Formula, System, Functional, Remark, Electron barrier shift ΔΦe at the upper interface (nonstoichiometric minus stoichiometric) [eV]
short-circuited Mo(110)/wurtzite Al₀.₆₇Sc₀.₃₃N(0001)/Mo(110) capacitor, "8 cation planes thick, ordered alloy with zigzag chains of the rarer cation, bcc Mo strained to fit the film, abrupt single-domain model, with 1/3 N removed for each outermost cation at its top interface, polarized away from the top interface", TASK on r2SCAN+rVV10 geometries, not checked against measurements, -0.27
a shorted capacitor of polar (Pca21) HfO2 (001) between Mo(110) electrodes, "8 cation planes thick, bcc Mo strained to fit the film, abrupt single-domain model, polarization counted from cubic fluorite, with 1/2 O removed for each outermost cation at its top interface, polarized toward the top interface", RPBE on r2SCAN+rVV10 geometries, not checked against measurements, -1.29
zero-bias junction of FE Hf₀.₅Zr₀.₅O₂(001) (Pca2_1) with Ti-terminated TiN(111) on both sides, "8 cation planes thick, ordered alloy, rock-salt TiN strained to fit the film, abrupt single-domain model, polarization counted from cubic fluorite, with V in place of all the outermost cations and 1/2 O added for each outermost cation at its top interface, polarized toward the top interface", PBEsol on r2SCAN+rVV10 geometries, not checked against measurements; sensitive to spin; the reference film became distorted at an interface, 1.34
a shorted capacitor of wurtzite AlN (0001) between Pt(111) electrodes, "8 cation planes thick, fcc Pt strained to fit the film, abrupt single-domain model, with 2/3 N added for each outermost cation at its top interface, polarized toward the top interface", PBEsol on r2SCAN+rVV10 geometries, not checked against measurements; an electrode reconstructed; an electrode reconstructed in the reference capacitor, -0.16